Simulation summary

Compound	Space group	Functional	Remark	Largest atomic magnetic moment [μB]	net magnetization [T]	Energy advantage of parallel spin alignment over the best alternative arrangement [meV per magnetic atom]
Lu2CrTaO7	P4122	r2SCAN+U	the magnetic order is undecided	2.43	0.27	-1
monoclinic CsCrTiV₂O₈	Cm	r2SCAN+U	the magnetic order is undecided	2.39	0.38	0.2